Computed values

compound & system & functional & remark & result \\
\hline
amorphous mixed oxide of indium, gallium and zinc in the atomic proportions 1:3:2 & Ga atom (neighbours O at 1.83, 1.86 and 1.96 Å; H at 1.56 Å; nearest metal Ga at 2.90 Å; 1.56 Å from the defect) at an O vacancy holding two H (charge +2; as one H on metal and a hydroxyl; the missing O was bonded to 2 Ga and 2 Zn; nearest metals Zn at 1.5 Å, Ga at 1.9 Å, Zn at 2.2 Å, Ga at 2.3 Å and Ga at 3.3 Å) & DFT (r2SCAN) & such values missed their lab check; a learned potential made the glass & quadrupole interaction constant C_Q of the ⁷¹Ga nucleus 26.7 MHz; EFG tensor asymmetry 0.40 \\
amorphous mixed oxide of indium, gallium and zinc in the atomic proportions 2:3:1 & Ga atom (bonded to 4 O; 3.50 Å from the defect) at an O vacancy with one H 2.1 Å away (charge -1; as H on metal; the missing O was bonded to 1 In and 2 Ga; the metals nearest to the vacant site are Ga at 1.6 Å, Ga at 1.6 Å, In at 2.3 Å, Ga at 3.5 Å and Ga at 3.8 Å) & HSE06 on r2SCAN geometries & such values missed their lab check; a learned potential made the glass; metals trap two of the electrons, and in HSE06 such forms are almost never as stable as charge +1 & quadrupole interaction constant C_Q of the ⁷¹Ga nucleus 10.6 MHz \\
Ga$_2$O$_3$ in the amorphous state & Ga atom (bonded to 4 O at 1.84 to 1.86 Å) (the lower in coupling of 2 such), defect-free, quenched sample 7 & r2SCAN with semicore states & such values missed their lab check; a learned potential made the glass & quadrupole interaction constant C_Q of the ⁷¹Ga nucleus 11.7 MHz \\
amorphous gallium-zinc oxide (5:1 Ga:Zn) & Ga atom (bonded to 4 O; 3.33 Å from the defect) at an O vacancy holding one H (charge -1; as H on metal; the missing O was bonded to 2 Ga and 1 Zn; nearest metals Ga at 1.4 Å, Ga at 1.8 Å, Zn at 2.8 Å, Ga at 3.2 Å and Ga at 3.3 Å) & HSE06 on r2SCAN geometries & such values missed their lab check; a learned potential made the glass; metals trap two of the electrons; the sign means little, as η is near 1 & quadrupole interaction constant C_Q of the ⁷¹Ga nucleus -18.0 MHz \\
amorphous indium-gallium oxide (2:1 In:Ga) & Ga atom (bonded to 4 O; 3.99 Å from the defect) at an O vacancy with one H 4.1 Å away (charge -1; as H on metal; the missing O was bonded to 1 In and 2 Ga; the metals nearest to the vacant site are In at 1.6 Å, In at 1.6 Å, In at 2.9 Å, In at 3.2 Å and Ga at 3.5 Å) & DFT (r2SCAN) & such values missed their lab check; a learned potential made the glass; metals trap two of the electrons, and in HSE06 such forms are almost never as stable as charge +1 & quadrupole interaction constant C_Q of the ⁷¹Ga nucleus -21.2 MHz; EFG tensor asymmetry 0.58 \\
amorphous indium-gallium oxide (1:1 In:Ga) & Ga atom (bonded to 4 O at 1.85 to 1.89 Å) (the higher in coupling of 2 such), defect-free, quenched sample 5 & r2SCAN with semicore states & such values missed their lab check; a learned potential made the glass & quadrupole interaction constant C_Q of the ⁷¹Ga nucleus 24.5 MHz \\
amorphous indium-gallium oxide (1:5 In:Ga) & Ga atom (bonded to 5 O; to 4 O without the defect; 3.94 Å from the defect) at interstitial H (charge +1; as a hydroxyl; nearest metals Ga at 2.4 Å, Ga at 2.6 Å, Ga at 2.9 Å, Ga at 2.9 Å and In at 3.1 Å) & LAK on r2SCAN geometries & such values missed their lab check; a learned potential made the glass; includes a lasting rearrangement of the glass; the sign means little, as η is near 1 & quadrupole interaction constant C_Q of the ⁷¹Ga nucleus 14.2 MHz \\
amorphous In-Ga-Zn oxide (In:Ga:Zn = 1:4:1) & Ga atom (bonded to 5 O at 1.85 to 2.11 Å), defect-free, quenched sample 5 & LAK on r2SCAN geometries & such values missed their lab check; a learned potential made the glass & quadrupole interaction constant C_Q of the ⁷¹Ga nucleus 13.9 MHz \\
amorphous Ga-Zn oxide (Ga:Zn = 2:1) & Ga atom (bonded to 4 O; 3.36 Å from the defect) at an O vacancy (charge +2; the missing O was bonded to 3 Ga; nearest metals Ga at 2.7 Å, Ga at 2.7 Å, Ga at 3.3 Å, Zn at 3.3 Å and Ga at 3.3 Å) & DFT (r2SCAN) & such values missed their lab check; a learned potential made the glass & quadrupole interaction constant C_Q of the ⁷¹Ga nucleus -27.7 MHz; EFG tensor asymmetry 0.41 \\
amorphous mixed oxide of indium, gallium and zinc in the atomic proportions 3:1:1 & Ga atom (bonded to 5 O; 3.46 Å from the defect) at interstitial H (charge -1; as H on metal; nearest metals Zn at 1.6 Å, In at 2.0 Å, In at 2.7 Å, Ga at 3.1 Å and In at 3.4 Å) & LAK on r2SCAN geometries & such values missed their lab check; a learned potential made the glass; usually not the lowest form at this charge & quadrupole interaction constant C_Q of the ⁷¹Ga nucleus -10.7 MHz \\
amorphous gallium-zinc oxide (1:1 Ga:Zn) & Ga atom (bonded to 4 O; 2.64 Å from the defect) at interstitial H (charge +1; as a hydroxyl; nearest metals Zn at 2.2 Å, Ga at 2.3 Å, Zn at 2.4 Å, Zn at 2.6 Å and Ga at 2.6 Å) & LAK on r2SCAN geometries & such values missed their lab check; a learned potential made the glass; the sign means little, as η is near 1 & quadrupole interaction constant C_Q of the ⁷¹Ga nucleus 13.2 MHz \\
amorphous mixed oxide of indium, gallium and zinc in the atomic proportions 3:2:1 & Ga atom (bonded to 4 O; to 5 O without the defect; 3.85 Å from the defect) at interstitial H (charge -1; as H on metal; nearest metals Ga at 1.6 Å, In at 2.3 Å, Zn at 2.7 Å, In at 2.8 Å and In at 3.3 Å) & HSE06 on r2SCAN geometries & such values missed their lab check; a learned potential made the glass; usually not the lowest form at this charge & quadrupole interaction constant C_Q of the ⁷¹Ga nucleus 16.4 MHz \\
amorphous mixed oxide of indium, gallium and zinc in the atomic proportions 4:1:1 & Ga atom (bonded to 4 O; 3.26 Å from the defect) at an O vacancy (charge 0; the missing O was bonded to 2 In, 1 Ga and 1 Zn; nearest metals Zn at 1.7 Å, Ga at 1.7 Å, In at 2.4 Å, In at 2.4 Å and Ga at 3.3 Å) & LAK on r2SCAN geometries & such values missed their lab check; a learned potential made the glass & quadrupole interaction constant C_Q of the ⁷¹Ga nucleus 16.2 MHz \\
amorphous gallium-zinc oxide (1:2 Ga:Zn) & Ga atom (bonded to 4 O; 3.09 Å from the defect) at an O vacancy with one H 4.0 Å away (charge -1; as H on metal; the missing O was bonded to 1 Ga and 2 Zn; the metals nearest to the vacant site are Zn at 1.4 Å, Zn at 1.7 Å, Ga at 2.1 Å, Ga at 3.1 Å and Zn at 3.2 Å) & DFT (r2SCAN) & such values missed their lab check; a learned potential made the glass; metals trap two of the electrons, and in HSE06 such forms are almost never as stable as charge +1 & quadrupole interaction constant C_Q of the ⁷¹Ga nucleus -4.9 MHz; EFG tensor asymmetry 0.49 \\
amorphous mixed oxide of indium, gallium and zinc in the atomic proportions 2:1:3 & Ga atom (bonded to 5 O at 1.88 to 2.11 Å), defect-free, quenched sample 3 & r2SCAN with semicore states & such values missed their lab check; a learned potential made the glass & quadrupole interaction constant C_Q of the ⁷¹Ga nucleus -5.7 MHz \\
a-InGaZnO$_4$ model prepared by cooling at 3 K/ps & Ga atom (bonded to 5 O; to 4 O without the defect; 3.25 Å from the defect) at an O vacancy with one H 3.6 Å away (charge -1; as H on metal; the missing O was bonded to 2 In and 1 Zn; the metals nearest to the vacant site are Zn at 1.4 Å, Ga at 1.5 Å, In at 2.4 Å, Zn at 2.9 Å and Zn at 3.5 Å) & DFT (r2SCAN) & such values missed their lab check; a learned potential made the glass; metals trap two of the electrons, and in HSE06 such forms are almost never as stable as charge +1 & quadrupole interaction constant C_Q of the ⁷¹Ga nucleus 12.2 MHz; EFG tensor asymmetry 0.68 \\
amorphous mixed oxide of indium, gallium and zinc in the atomic proportions 1:2:1 & Ga atom (bonded to 5 O at 1.87 to 2.01 Å), defect-free, quenched sample 7 & r2SCAN with semicore states & such values missed their lab check; a learned potential made the glass & quadrupole interaction constant C_Q of the ⁷¹Ga nucleus -26.0 MHz \\
amorphous In-Ga oxide (In:Ga = 1:2) & Ga atom (bonded to 4 O; 3.88 Å from the defect) at interstitial H (charge -1; as a hydroxyl; nearest metals Ga at 2.4 Å, Ga at 2.6 Å, In at 2.7 Å, Ga at 2.9 Å and In at 2.9 Å) & LAK on r2SCAN geometries & such values missed their lab check; a learned potential made the glass; metals trap two of the electrons, and in HSE06 such forms are almost never as stable as charge +1; includes a lasting rearrangement of the glass & quadrupole interaction constant C_Q of the ⁷¹Ga nucleus -16.4 MHz \\
amorphous gallium-zinc oxide (1:5 Ga:Zn) & Ga atom (bonded to 4 O at 1.83 to 1.91 Å), defect-free, quenched sample 4 & LAK on r2SCAN geometries & such values missed their lab check; a learned potential made the glass & quadrupole interaction constant C_Q of the ⁷¹Ga nucleus 16.6 MHz \\